| Formula | System | Method | Remark | Arrhenius Ea for molecular desorption at 250 °C [eV] | Common logarithm of k_des in s⁻¹ for the molecularly adsorbed species leaving intact at 150 °C | Common logarithm of k_des in s⁻¹ for the molecularly adsorbed species leaving intact at 250 °C | Common logarithm of k_des in s⁻¹ for the molecularly adsorbed species leaving intact at 350 °C |
|---|---|---|---|---|---|---|---|
| amorphous SiO2 with 4.1 OH per nm² | tricarbonyl(1,3-cyclohexadiene)ruthenium adsorbed on a full inhibitor layer of acetic acid (bound by AcOH + OH* → C2H3O2* + H2O; 3.4 per nm²), less one molecule per cell,, 1.45 nm² cell | transition-state theory on ωB97M-V//r2SCAN+rVV10 | not checked against measurements; one patch of a glass that a learned potential made; the slab has a lower form; with estimated vibrations | 0.64 | 10.4 | 11.9 | 12.8 |